First-principles data

Calculations on an Ag substitutional on Ni in IrCoNiAl3 (#156) (1/6 substitution) with MS-B86bl yield a density of electronic states g(E) within roughly 0.4 eV on either side of the Fermi level of 0.292 states/eV per atom, a spin polarization near the Fermi level of 21.41 %, a net spin magnetisation per cell of 8.82 Bohr magnetons and a largest single-site spin moment (m_max) of 1.144 Bohr magnetons. With DFT-HSE06, we obtain for a Si substitutional on Ge in BaNi2Ge (#194) (1/8 substitution) a substitution energy E_sub of -0.17 eV. Calculations on Cl substituting for S (site 1 of 4) in Hf3Zr2S8Te2 (P-3m1) (1 in 32) with HSE06+D3(BJ) yield a substitution energy E_sub of 0.19 eV. Calculations on Ca4GeTe5 (#79) with DFT-PBEsol yield a reciprocal of the direction-averaged inverse hole effective mass of 0.723 m_0.